formula & case & theory & remark & zero-point energy [eV] \\
\hline
gaseous Fe(cod)⁺ & quartet, cation of: (1,5-cyclooctadiene)iron & ωB97X-D3(BJ) & - & 4.988 \\
gaseous CuF(hfac)⁻ & singlet, anion of: fluoro(hexafluoroacetylacetonato)copper & ωB97X-D3(BJ) & - & 1.849 \\
gaseous Cu(allyl)⁻ & doublet, anion of: (allyl)copper & ωB97X-D3(BJ) & - & 1.847 \\
gaseous Cr(CO)4(NCMe) & name: (acetonitrile)tetracarbonylchromium & ωB97X-D3(BJ) & - & 2.223 \\
gaseous Se(NHMe)(NEtMe)⁻ & doublet, in loosely held pieces, anion of: (ethylmethylamido)(methylamido)selenium & ωB97X-D3(BJ) & the ion is at best metastable & 4.367 \\
gaseous MgCpCl⁻ & doublet, anion of: chloro(cyclopentadienyl)magnesium & ωB97X-D3(BJ) & - & 2.287 \\
gaseous Ta(CH2SiMe3)Cl4⁺ & doublet, cation of: tetrachloro(trimethylsilylmethyl)tantalum & ωB97X-D3(BJ) & the ion is at best metastable & 3.890 \\
gaseous SbCl3(py) & name: trichloro(pyridine)antimony & ωB97X-D3(BJ) & - & 2.580 \\